Computed values

Compound & Symmetry & Case & Theory & Remark & Result & experimental value \\
\hline
ScAl3N4 & Cm & Hf substituting for Sc (site 2 of 2), 1 in 4 & GGA-PBE & - & total spin moment m$_{s}$ of the cell 0.935 μB; maximum site-projected spin moment 0.202 μB & - \\
monoclinic MoWTe$_{4}$ & P2$_{1}$/m, monoclinic & neutral Te vacancy (V$_{\mathrm{Te}}$) (site 2 of 4), 24-atom cell, from the pure elements & PBE+D3(BJ) & - & formation energy 2.57 eV & - \\
orthorhombic AlGa$_{2}$As$_{2}$Sb & Pmn2$_{1}$, orthorhombic & substitutional Ge impurity at the Sb site (Ge$_{\mathrm{Sb}}$), 1 in 4 & PBE+D3(BJ) & doubtful: it includes the strain energy of another functional's geometry & ΔE$_{sub}$ 0.53 eV & - \\
trigonal ZnMgO$_{2}$(11$\bar{2}$0) surface & P3m1, trigonal & 4.9 Å film & GGA-PBE & - & mean nearest-neighbour distance 1.923 Å; vertical distance between the film's topmost and bottommost nuclei 3.338 Å; min. internuclear distance 1.888 Å & - \\
cubic Mg$_{3}$CaO$_{4}$ & Pm$\bar{3}$m, cubic & - & GGA-PBEsol & - & calculated E$_{g}$ 3.51 eV & - \\
Ge3Si3N8 & P-6 & neutral N vacancy (next to 2 Ge and 1 Si), 28-atom cell & GGA-PBEsol & - & mean radial shift ⟨Δr⟩ of the defect's first neighbours (negative if inward) -0.067 Å; maximum host-atom displacement Δr$_{max}$ 0.137 Å & - \\
As2Sb2S3Te3 & P-1 & - & r2SCAN+D3(BJ) & - & volume 26.6 Å³ per atom & - \\
W2MoS6 & Cm & neutral S vacancy (site 5 of 6), 27-atom cell & PBE+D3(BJ) & - & mean radial shift ⟨Δr⟩ of the defect's first neighbours (negative if inward) -0.014 Å; maximum host-atom displacement Δr$_{max}$ 0.068 Å & - \\
hexagonal GaInSSe & P6$_{3}$mc, hexagonal & two-dimensional crystal, 1 layer & MACE-MPA-0+D3(BJ) (machine-learned potential) & - & enthalpy of formation -0.50 eV per atom & - \\
rhombohedral bismuth telluride & R$\bar{3}$m, rhombohedral & two-dimensional crystal, 2 layers & PBE+D3 & - & ionization potential 5.15 eV & Bi2Te3 (R-3m): ionisation energy 5.3 eV (photoemission threshold) \\
TiWRu2 & P4/mmm & (110) surface, 12.5 Å film & GGA-PBE & - & surface energy 2.40 J/m² & - \\
triclinic AgSiF6 & P-1, No. 2 & - & PBE+D3 & doubtful: it includes the strain energy of another functional's geometry & enthalpy of formation -2.30 eV per atom & - \\
monoclinic Ti$_{2}$Na$_{2}$AgKO$_{6}$ & C2, monoclinic & - & GGA-PBEsol & - & volume 13.8 Å³ per atom & - \\
orthorhombic CoRh & Pmmn, orthorhombic & - & SevenNet-0 (machine-learned potential) & - & volume 12.7 Å³ per atom & - \\
TaN & P63/mmc & (10-10) surface, 10.2 Å film & GGA-PBEsol & - & density of states N(E) averaged over approximately E$_{F}$ ± 0.2 eV 0.412 states/eV per atom & - \\
MnCuCdAl & P4mm & (110) surface, 4.0 Å film & DFT-LDA & - & work function 4.52 eV & - \\